formula	symmetry	case	method	remark	result	measured
Cs2Hg3SiTe6	No. 15	-	DFT-r2SCAN	-	elastic shear modulus 7 GPa; elastic modulus (E) 19 GPa	-
B2P2O7F2	No. 5	-	GW (G0W0@r2SCAN)	-	calculated energy gap 11.46 eV	-
PbSbS2F	No. 12	-	HSE06+D3	-	calculated energy gap 1.76 eV	-
NiPd3O8	No. 12	temperature: 300	Boltzmann equation in PET-MAD, on a structure that the potential relaxed and DFT didn't	-	mean lattice thermal conductivity κ_L at room temperature (BTE, machine learning potential) 27.74 W m⁻¹ K⁻¹; largest eigenvalue of the κ_l tensor at room temperature (MLIP + BTE) 35.29 W m⁻¹ K⁻¹; MLIP-BTE phonon thermal conductivity at room temperature, minimised over all directions 21.93 W m⁻¹ K⁻¹; ratio of κ_L along the most conductive direction to that along the least conductive at room temperature (Boltzmann transport, ML interatomic potential) 1.61; orientation-averaged phonon thermal conductivity at room temperature excluding phonon-isotope scattering (BTE with MLIP force constants) 28.68 W m⁻¹ K⁻¹; phonon ⟨Γ/ω⟩ at room temperature (MLIP, BTE) 0.70 %	-
Cs2Rb4O	No. 142	wavelength: 633, thickness: 10	DFT-PBEsol	-	lowest plasma energy E_p over electric-field directions 2.03 eV; ratio of the second-largest to the largest principal plasma energy 1; width of the transparency window above the lowest plasmon 9.07 eV; reflectivity at 633 nm 59 %; −ε′/ε″ (633 nm) 1.54; L* 72	-
KBa3AgHgSb2(100)	No. 25	-	DFT-r2SCAN	-	surface energy per unit area 0.42 J m-2	-
Zr7I6Br8	No. 146	temperature: 900, bands: hse06, carriers: holes, doping: 19	AMSET without the carriers' screening of phonons (r2SCAN's bands fitted to HSE06's, with spin-orbit coupling)	-	p-type carrier mobility at 900 K computed with AMSET 169 cm2/V·s; hole mobility μ_h at 900 K along the second-highest-mobility axis (AMSET) 253 cm2/V·s; polar optical phonon (POP) fraction of intrinsic hole scattering at 900 K 65 %; inverse hole lifetime due to polar phonons in the impurity-free crystal at 900 K 9.6 per ps; μ_p from AMSET at 900 K and 10¹⁹ holes/cm³ 58 cm2/V·s; electrical conductivity σ computed with AMSET for 10¹⁹ cm⁻³ hole doping at 900 K 93 S/cm	-
Zn(OH)2·H2O	No. 159	-	DFT-r2SCAN	without LO-TO splitting	highest phonon wavenumber at q = 0 (without LO–TO splitting) 3708 1/cm	-
FeNi2Pt	Cmcm	-	DFT-r2SCAN	-	atomic volume 12.2 A^3/atom	-
Cs2Rb3KTa2O8	No. 146	-	r2SCAN, of the electrons alone, at long wavelengths	-	optical index n 1.601; optical anisotropy Δn 0.009	-
AlCr6Rh3O24	R3	-	r2SCAN+U	-	D_calc 3.51 g/cm^3; decomposition energy ΔE_d (compound minus competing phases) 23 meV atom⁻¹	-
Y2FeCo3Si4	No. 21	-	DFT-r2SCAN	-	r2SCAN resistivity of a square wire of width 8 nm at room temperature 16.0 μΩ·cm	-
rocksalt InAs(210)	No. 225	-	DFT-r2SCAN	-	work function Φ 4.59 eV	InAs (F-43m): work function 4.55 eV (300 K, photoelectric emission)
CuCoO2 delafossite	-	-	r2SCANh	-	calculated minimum direct band gap 2.80 eV; D_calc 6.60 g/cm^3; decomposition energy ΔE_d (compound minus competing phases) -20 meV atom⁻¹	-
Ni3Si2	No. 63	-	DFT-r2SCAN	-	atomic volume 11.6 A^3/atom	-
K2HfTe2Cl	No. 194	-	r2SCAN+rVV10	the magnetic order is undecided	maximum on-site magnetic moment 0.44 μ_B; magnetisation μ_0M 0.06 T; magnitude of the spin polarization at the Fermi level 16 %; E(lowest non-FM order) − E(FM) 0.0 meV per magnetic atom	-
Be3Al9C3N7	No. 160	-	r2SCAN+rVV10	-	magnetic moment per atom 0.00 μB per atom	-
KBiTi2O6	No. 51	-	a learned potential, on a structure that the potential relaxed and DFT didn't	-	MLIP-relaxed volume (no DFT relaxation) 11.86 A^3/atom; MLIP formation energy (MLIP-relaxed structure, no DFT relaxation) -2.582 eV per atom; energy relative to competing phases from a machine-learning potential, on a geometry optimized with the potential but not with DFT 51 meV atom⁻¹	-
CaBi3O6	No. 148	-	G0W0@r2SCAN	-	band narrowing at E_F from r2SCAN to G0W0 -6 %; occupied quasiparticle bandwidth from one-shot GW on r2SCAN 5.92 eV; quasiparticle renormalization factor Z at E_F from G₀W₀ on top of r²SCAN 0.59	-
CuCdAuSiTe4	No. 7	-	AMSET without the carriers' screening of phonons (r2SCAN's bands fitted to HSE06's, with spin-orbit coupling)	-	n-type carrier mobility at room temperature computed with AMSET 1215 cm2/V·s; n-type PF_max at room temperature calculated with AMSET 6.2 μW/(cm K²); AMSET-predicted Seebeck coefficient α at room temperature for 10¹⁹ cm⁻³ electron doping -86 μV/K; peak n-type ZT at room temperature with an assumed lattice thermal conductivity 0.16; electron drift mobility along the second-best axis at room temperature from AMSET 1104 cm2/V·s; intrinsic electron–polar-phonon scattering rate at room temperature 11.8 per ps	-
NaCl-type YSb	-	-	DFT-r2SCAN	-	elastic shear modulus 40 GPa; elastic modulus (E) 100 GPa	-
MnAuSn	F-43m	(211) surface	DFT-r2SCAN	-	surface energy per unit area 1.06 J m-2	-
Ti5WO13	No. 5	-	DFT-HSE06	-	E_form -2.93 eV per atom	-
DyInI3Br	P21/c	-	r2SCAN+rVV10	-	D_calc 5.10 g/cm^3	-